DFT results

- diffusion of the pair of substitutional S and a vacancy on Ti sites along the (011) twin boundary in C54 TiSi2, with a the shortest axis and c the longest: DFT-r2SCAN (remark: not checked against measurements; a path might leave an antisite behind; the defect's lowest form includes an antisite, and might come apart) migration barrier in the easiest direction minus the bulk's 0.10 eV, migration barrier in the easiest direction minus the bulk's, plus the segregation energy -0.84 eV
- diffusion of the B interstitial or interstitialcy along the Σ19 (331)[1-10] symmetric tilt grain boundary in diamond-cubic Si, charge state 0: DD-PBE0 (remark: not checked against measurements; its electronic state is unsure; a filled level lies in the conduction band, so the defect's own charge may not be the cell's) migration barrier in the easiest direction minus the bulk's 0.69 eV, migration barrier in the easiest direction minus the bulk's, plus the segregation energy -0.24 eV